Formula  Space group  Method  Remark  Result  observed
monoclinic Tl₃CeU₂Se₆  C2/m, No. 12  DFT-HSE06  -  calculated min. direct gap 1.43 eV  -
Pb(NH3)2F2  C2/m  r2SCAN+rVV10  -  calculated min. direct gap 3.84 eV; calculated Eg^SOC 3.15 eV  -
trigonal CaHgUBr₆  P3̄1c, No. 163  DFT-HSE06  -  calculated min. direct gap 1.85 eV  -
Rb2PmUTe4  P2/m  DFT-HSE06  4f levels left out  calculated min. direct gap 1.06 eV  -
trigonal YSc₃C₂Se₂  P3m1, No. 156  DFT-HSE06  -  calculated min. direct gap 1.23 eV; calculated Eg^SOC 0.08 eV; calculated lowest direct bandgap including spin-orbit interaction 1.23 eV  -
tetragonal Cs₃MoF₇  P4/mbm, No. 127  DFT-HSE06  -  calculated min. direct gap 2.30 eV  -
monoclinic Rb₂MnP₄O₁₂  P2₁/c, No. 14  DFT-HSE06  -  calculated min. direct gap 5.56 eV  -
InF3  Pnma  DFT-r2SCAN  -  calculated min. direct gap 4.12 eV  InF3 (R-3c): band gap = 8.2 eV
monoclinic C₈H₇KO₂S  P2₁/c, No. 14  DFT-HSE06  -  calculated min. direct gap 4.31 eV; calculated Eg^SOC 4.31 eV  -
monoclinic Rb₃LaPm₂S₆  C2/m, No. 12  DFT-HSE06  4f levels left out  calculated min. direct gap 3.51 eV  -
3R-WS₂  R3m, No. 160  DFT-HSE06  -  calculated min. direct gap 2.32 eV; calculated Eg^SOC 1.45 eV; calculated lowest direct bandgap including spin-orbit interaction 2.03 eV  smallest direct gap = 2.06 eV (3R, 77 K, A exciton transition energy, exciton binding not added), optical gap = 2.07 eV (3R)
orthorhombic AmSb₃O₉  Cmcm, No. 63  DFT-HSE06  -  calculated min. direct gap 3.00 eV  -
RbAg2Br3  Cmcm  DFT-HSE06  -  calculated min. direct gap 3.18 eV; calculated Eg^SOC 3.13 eV  -
monoclinic Rb₂ReO₄  C2/m, No. 12  DFT-HSE06  -  calculated min. direct gap 2.29 eV  -
tetragonal Rb₂NaVOF₅  I4mm, No. 107  DFT-HSE06  -  calculated min. direct gap 4.18 eV  -
trigonal BiGeTe₃  P3̄1m, No. 162  GW (G0W0 from r2SCAN)  -  calculated min. direct gap 0.83 eV; QP weight at the VBM 0.75; quasi-particle pole strength at the conduction band bottom 0.76  -
monoclinic Ca₂NbMoO₆  P2₁/c, No. 14  DFT-HSE06  -  calculated min. direct gap 2.11 eV  -
triclinic CsH₃P₂O₆  P1̄, No. 2  DFT-r2SCAN  -  calculated min. direct gap 6.44 eV  -
K2AlF5  P4/mmm  GW (G0W0 from r2SCAN)  -  calculated min. direct gap 11.60 eV; QP weight at the VBM 0.83; quasi-particle pole strength at the conduction band bottom 0.92  -
monoclinic Ca₃Ce₂HfP₆  C2/m, No. 12  DFT-HSE06  -  calculated min. direct gap 1.29 eV; calculated Eg^SOC 0.74 eV; calculated lowest direct bandgap including spin-orbit interaction 1.17 eV  -
Bi2Sn5S8  P-3m1  DFT-HSE06  -  calculated min. direct gap 0.36 eV; calculated Eg^SOC 0.00 eV  -
Cs2AmTe3O12  R-3m  DFT-HSE06  -  calculated min. direct gap 3.22 eV  -
Ca5Ru2N6  C2/c  DFT-HSE06  -  calculated min. direct gap 0.47 eV; calculated Eg^SOC 0.35 eV; calculated lowest direct bandgap including spin-orbit interaction 0.47 eV  -
cubic Ba₂TiSnO₆  Fm3̄m, No. 225  DFT-HSE06  -  calculated min. direct gap 4.54 eV; calculated Eg^SOC 4.48 eV; calculated lowest direct bandgap including spin-orbit interaction 4.54 eV  -
trigonal PbInSbBr₆  P3̄1c, No. 163  r2SCAN+rVV10  -  calculated min. direct gap 1.62 eV; calculated Eg^SOC 1.40 eV  -
triclinic MoO₃Cl  P1, No. 1  DFT-HSE06  -  calculated min. direct gap 2.08 eV; calculated Eg^SOC 1.83 eV  -
monoclinic LiTeO₂Cl  P2₁/m, No. 11  DFT-HSE06  -  calculated min. direct gap 4.21 eV; calculated Eg^SOC 3.81 eV; calculated lowest direct bandgap including spin-orbit interaction 4.16 eV  -
triclinic Li₂FeV(PO₄)₂(OH)₂  P1̄, No. 2  DFT-HSE06  -  calculated min. direct gap 2.72 eV  -
tetragonal CdGeN₂  I4̄2d, No. 122  DFT-HSE06  -  calculated min. direct gap 2.02 eV; calculated Eg^SOC 2.02 eV  -
monoclinic Sr₂ScSbO₆  P2₁/c, No. 14  DFT-r2SCAN  -  calculated min. direct gap 4.54 eV; calculated Eg^SOC 4.54 eV  -
PbYCuSe3  Cmcm  DFT-HSE06  -  calculated min. direct gap 2.16 eV; calculated Eg^SOC 1.66 eV; calculated lowest direct bandgap including spin-orbit interaction 1.91 eV  -
monoclinic Na₃Li₂RuO₆  C2/m, No. 12  DFT-HSE06  -  calculated min. direct gap 1.15 eV  -